Task: estimate the HSE06@PBE result for a sheet of In2SeS in P-3m1 (2 layers).
Answer: computed band gap E_g 1.85 eV

In the lab, bulk AlP (cubic, F-43m) shows a band gap of 2.42 eV.
Task: estimate the HSE06@PBE result for zinc-blende aluminium phosphide (110) in F-43m, No. 216 (7.8 Å film).
Answer: computed band gap E_g 2.18 eV

Q: What does vdW-DF-C09 give for the (010) face of lautite (CuAsS) (7.7 Å film)?
A: The mean density of states in a window of roughly ±0.2 eV centred on E_F is 0.317 states/eV per atom.

In the lab, CoAl (Pm-3m) shows a = 2.862 Å (CsCl type) and a density of 6.14 g/cm³ (B2, from lattice parameters).
Q: What does PBEsol give for B2 CoAl in Pm-3m?
A: The lattice constant a is 2.822 Å, the D_calc is 6.345 g/cm3, the average nearest-neighbor distance ⟨d_NN⟩ is 2.444 Å and the shortest interatomic distance is 2.444 Å.

Q: What does PBE give for ScNbGa2Sb2 (010) in Amm2, No. 38 (5.9 Å film) (remark: doubtful: it includes the strain energy of another functional's geometry)?
A: The γ_surf is 0.97 J/m^2.

In the lab, SiO2 (phase not stated) shows an electron affinity of 0.9 eV.
Q: What does PBE give for the (110) surface of orthorhombic tridymite (SiO2) in C2221 (4.4 Å film)?
A: The electron affinity is 2.82 eV.

Task: estimate the PBEsol result for the (110) surface of alpha-Sn in Fd-3m (11.6 Å film, hydrogen-capped).
Answer: ionization potential (IP) 4.45 eV

Task: estimate the PBEsol result for ordered Zr0.75Ti0.25O2 in I-42m, No. 121.
Answer: lattice constant a 5.022 Å and c-axis length 10.38 Å